Calculated properties

compound  symmetry  method  remark  ω_max(Γ) [cm⁻¹]  expt.
MoO3  Pc  r²SCAN+rVV10  without LO-TO splitting  1021  MoO3 (Pnma): highest zone-centre phonon = 996 cm⁻¹ (298 K, b_u Mo-O stretch, infrared)